Nb2TiVO8 (space group #8) (-1.5% uniaxial strain along [010]) was studied in DFT-PBEsol, where its total magnetic moment per atom equals 0.2 μB per atom.